Simulation summary

We ran HSE on a S–Ga defect pair (SO–GaSi) in alpha-quartz O2Si (P3_221, No. 154) (charge +2, spin 1/2, about C1 symmetry, nucleus: S with 1 O at 1.58 Å and 1 Si at 2.35 Å, part of the defect and with the most spin) (remark: the isotropic part lacks core polarization) and found that its isotropic ³³S hyperfine coupling a is 36.2 MHz and its axial ³³S hyperfine coupling b (A∥ = a + 2b) is 80.1 MHz.
When S on N's site next to S on N's site in wurtzite AlN (P63mc) (charge -1, spin 1/2, about Cs symmetry, nucleus: S with 4 Al at 2.21 to 2.37 Å, part of the defect, 3.35 Å from the atom with the most spin) is calculated with HSE (remark: the isotropic part lacks core polarization), the isotropic ³³S hyperfine coupling a is 0.54 MHz and the axial ³³S hyperfine coupling b (A∥ = a + 2b) is 0.07 MHz.
When a Cu–S defect pair (Cu_i–S_O) in m-HfO2 (charge +2, spin 1/2, on the O site with 3 Hf at a mean 2.08 Å, about C1 symmetry, nucleus: S with 1 Cu at 2.25 Å and 3 Hf at 2.40 to 2.49 Å, part of the defect, 2.25 Å from the atom with the most spin) is calculated with HSE (remark: the isotropic part lacks core polarization), the isotropic ³³S hyperfine coupling a is 6.73 MHz and the axial ³³S hyperfine coupling b (A∥ = a + 2b) is 15.7 MHz.
When B on C's site next to S on C's site in C (Fd-3m) (charge 0, spin 1/2, about Cs symmetry, nucleus: S with 3 C at 1.70 to 1.76 Å and 1 B at 1.72 Å, part of the defect and with the most spin) is calculated with r2SCAN on HSE06 geometries (remark: the isotropic part lacks core polarization), the isotropic ³³S hyperfine coupling a is 76.5 MHz and the axial ³³S hyperfine coupling b (A∥ = a + 2b) is 27.9 MHz.
We ran r2SCAN on HSE06 geometries on Au on Si's site next to S on Si's site in diamond cubic Si (Fd-3m) (charge +1, spin 1, about C3v symmetry, nucleus: S with 3 Si at 2.32 Å and 1 Au at 2.71 Å, part of the defect, 2.71 Å from the atom with the most spin) (remark: the ground state is unsure; the isotropic part lacks core polarization) and found that its isotropic ³³S hyperfine coupling a is -0.74 MHz and its axial ³³S hyperfine coupling b (A∥ = a + 2b) is -0.42 MHz.